Within PBEsol, Co3PtAl4 (space group Pmmm) is found to have a lowest optical phonon at the zone centre (negative if imaginary) of 119.2 cm⁻¹.

FeMn2Ge3 (space group Cmmm, No. 65) was studied in LDA, where its lowest optical phonon at the zone centre (negative if imaginary) equals 140.0 cm⁻¹.

Within PET-OMat-S (machine-learned potential), BiRh3Mn2 (space group P-3m1, No. 164) is found to have a lowest optical phonon at the zone centre (negative if imaginary) of 108.0 cm⁻¹.

C7H9N (space group C2/c, No. 15) (P = 1.5 GPa) was studied in PET-MAD-S 1.6+D3(BJ) (machine-learned potential), where its lowest optical phonon at the zone centre (negative if imaginary) equals 37.66 cm⁻¹.

Within PBEsol, ordered Sn0.125Si0.875 (space group P-4m2, No. 115) is found to have a lowest optical phonon at the zone centre (negative if imaginary) of 74.57 cm⁻¹.

Within SevenNet-l3i5 (machine-learned potential), Ru8Ge (space group I4/mmm, No. 139) is found to have a lowest optical phonon at the zone centre (negative if imaginary) of 79.03 cm⁻¹.

Within PBEsol, CuSc2 (space group I4/mmm, No. 139) is found to have a lowest optical phonon at the zone centre (negative if imaginary) of 150.7 cm⁻¹, a reflectance at 589 nm of 55.35 %, a refractive index at 589 nm of 1.816, an extinction coefficient at 589 nm of 2.888, a refractive index at 193 nm of 1.359 and an extinction coefficient at 193 nm of 1.717.

Within r2SCAN, Ta2Hf3C3N2 (space group I4/mmm, No. 139) is found to have a lowest optical phonon at the zone centre (negative if imaginary) of 92.65 cm⁻¹.